DFT results

Within transition-state theory on HSE06-D3(BJ)//r2SCAN+rVV10 with a ωB97M-V cluster correction, the reaction (O)2Zr(NMe2)2* + H2O → (O)2Zr(NMe2)(OH)* + HNMe2 (co-reactant's ligand exchange; following O-H* + Zr(NMe2)4 → O-Zr(NMe2)3* + HNMe2 and then O-H* + O-Zr(NMe2)3* → (O)2Zr(NMe2)2* + HNMe2; the grafted Zr is bonded to two O and one OH of the surface) on amorphous SiO2 with 4.1 × 10¹⁴ OH groups/cm² (1.45 nm² cell) (remark: r2SCAN+rVV10 missed its lab check on barriers; a barrierless path may exist; one patch of a glass that a learned potential made) is found to have a log10 of the gas-surface reaction rate per available site (s⁻¹) at a reactant partial pressure of 1 Torr and 400 °C of 4.9, a log10 of the rate constant (s⁻¹) for reaction from the adsorbed state at 100 °C of 8.7, a log10 of the rate constant (s⁻¹) for reaction from the adsorbed state at 200 °C of 9.6, a log10 of the rate constant (s⁻¹) for reaction from the adsorbed state at 300 °C of 10.1 and a log10 of the rate constant (s⁻¹) for reaction from the adsorbed state at 400 °C of 10.5.